r²SCAN run on Hf2N2Se [P-3m1, trigonal], (10-11) surface plane, 11.2 Å film finished: work function = 3.33 eV
HSE06@PBE run on S4Se2W3 [Cm, monoclinic] finished: calculated band gap = 1.33 eV
GGA-PBE run on AlGaSb2 [R3m, rhombohedral], neutral antisite aluminum on the gallium sublattice, 28-atom cell finished: mean outward shift of the defect site's first shell of neighbours = 0.004 Å, largest shift of a host atom = 0.004 Å
r2SCAN+D3(BJ)-ATM run on GaInSe2 [Pm, monoclinic] (remark: doubtful: it includes the strain energy of another functional's geometry) finished: formation energy = -0.66 eV per atom